[DFT (LDA)] AgPdSn [F4̄3m] (remark: without LO-TO splitting): ω_max(Γ) = 189 cm-1
[PET-OMat-S (machine-learned potential)] BaMoSe3 [P63/mmc] (remark: without LO-TO splitting): ω_max(Γ) = 215 cm-1
[rev-vdW-DF2] SiH₈ [I4̄m2] (remark: without LO-TO splitting): ω_max(Γ) = 4280 cm-1
[PET-MAD-S 1.6 (machine-learned potential)] In3Ga2AsSb4 [Imm2] (remark: without LO-TO splitting): ω_max(Γ) = 224 cm-1
[PET-OMAD-S+D3(BJ) (machine-learned potential)] Ba₄BiTe₂Br [I4/mmm] (remark: without LO-TO splitting): ω_max(Γ) = 114 cm-1
[DFT-PBEsol] AgCu₃Bi₃ [I4mm] (remark: without LO-TO splitting): ω_max(Γ) = 146 cm-1
[PET-OMAD-S (machine-learned potential)] Cd₅S₂SeTe₂ [Cm] (remark: without LO-TO splitting): ω_max(Γ) = 276 cm-1
[PET-OMat-S (machine-learned potential)] Cd₄Se₂STe [I4̄2m] (remark: without LO-TO splitting): ω_max(Γ) = 244 cm-1